Computed values

Formula; Functional; Result
YSb (100) [Fm-3m]/RbNdS2 (10-14) [R-3m] stack; r²SCAN+rVV10; "shortest distance across 2.80 Å; interface dipole 1.50 eV"
Zn(0001) on NiSi2(111) (fluorite structure); r²SCAN+rVV10; "work of separation 1.41 J/m²; work of adhesion (at most twice the metal's surface energy) 1.15 J/m²; contact angle 0 degrees; spacing 2.29 Å"